Computed values

We ran LDA on AgBaO4P (space group P-421m) (remark: doubtful: it includes the strain energy of another functional's geometry) and found that its ΔEf is -2.26 eV per atom. We ran r2SCAN+rVV10 on BrCa4IP2 (space group R-3m) and found that its ΔEf is -1.80 eV per atom. When Re3S4SnTe4 (space group R3m) is calculated with MS0 (remark: doubtful: it includes the strain energy of another functional's geometry), the ΔEf is -0.25 eV per atom. When CuInO (space group P21/m) is calculated with PBEsol, the ΔEf is -0.45 eV per atom. We ran MACE-MPA-0 (machine-learned potential) on Fe4Ge3Si (space group Im-3m) and found that its ΔEf is -0.07 eV per atom. When Br6Hg3Se2Sn (space group C2/m) is calculated with TPSS (remark: doubtful: it includes the strain energy of another functional's geometry), the ΔEf is -0.53 eV per atom. When CuIrLa (space group Imma) is calculated with PET-MAD-S 1.6 (machine-learned potential), the ΔEf is -0.49 eV per atom. When GeSiTi2V2 (space group I4mm) is calculated with GAM, the ΔEf is -0.68 eV per atom. We ran HSE06 on AlMoNb2 (space group Fm-3m) and found that its ΔEf is -0.16 eV per atom. We ran HSE06 on CrTa8 (space group I4/mmm) and found that its ΔEf is 0.13 eV per atom. We ran PBEsol on CoPTe (space group P213) and found that its ΔEf is -0.38 eV per atom. When VZn (space group P4/nmm) is calculated with RPA@r2SCAN (remark: doubtful: it includes the strain energy of another functional's geometry), the ΔEf is 0.00 eV per atom. We ran TM on Al5Sn3 (space group P4/mmm) and found that its ΔEf is 0.10 eV per atom. We ran LDA on Al3Hf3PtRh2 (space group P-62m) (remark: doubtful: it includes the strain energy of another functional's geometry) and found that its ΔEf is -0.92 eV per atom. We ran SCAN on HfS2TaTe2 (space group P3m1) (remark: doubtful: it includes the strain energy of another functional's geometry) and found that its ΔEf is -0.96 eV per atom. We ran HSE06 on Br2HfSe (space group R3m) and found that its ΔEf is -0.94 eV per atom. When NiV2S6 (space group C2/m) is calculated with r2SCAN+D3(BJ), the ΔEf is -0.82 eV per atom. We ran PBEsol on AgAu3Sn3 (space group Cm) and found that its ΔEf is -0.10 eV per atom. We ran PBEsol on Al4Ir5W (space group P4/mmm) and found that its ΔEf is -0.78 eV per atom. When NbSe2Te2Ti (space group P3m1) is calculated with rev-vdW-DF2 (remark: doubtful: it includes the strain energy of another functional's geometry), the ΔEf is -0.77 eV per atom. When K2MnO8PbV2 (space group P-3m1) is calculated with PBEsol, the ΔEf is -2.08 eV per atom. When L21 Co2FeIn is calculated with HSE06, the ΔEf is -0.11 eV per atom. When Au2In4Sb (space group I4mm) is calculated with PET-OMAD-S (machine-learned potential), the ΔEf is -0.04 eV per atom. When Cd2GeTe4 (space group I-42m) is calculated with PBEsol, the ΔEf is -0.19 eV per atom. We ran r2SCAN+D3(BJ) on C2HgN2Se2 (space group P21/c) and found that its ΔEf is 0.35 eV per atom. When C2N2NbZr3 (space group R-3m) is calculated with PET-MAD-S 1.6 (machine-learned potential), the ΔEf is -1.46 eV per atom. When Pt2Se10Sn3 (space group P-3m1) is calculated with SevenNet-l3i5 (machine-learned potential) (remark: doubtful: it includes the strain energy of another functional's geometry), the ΔEf is -0.35 eV per atom. We ran PET-OMAD-S (machine-learned potential) on Ag2S2Sr (space group I4/mmm) and found that its ΔEf is -0.84 eV per atom. When Se4SnV (space group C2/m) is calculated with N12 (remark: doubtful: it includes the strain energy of another functional's geometry), the ΔEf is -0.38 eV per atom. We ran AM05 on Ge3Ru4Ti (space group Pmmm) (remark: doubtful: it includes the strain energy of another functional's geometry) and found that its ΔEf is -0.45 eV per atom. We ran r2SCAN on Zr4TaN4 (space group I4/m) and found that its ΔEf is -1.71 eV per atom. We ran r2SCAN on NNbV (space group P4/nmm) and found that its ΔEf is -1.00 eV per atom.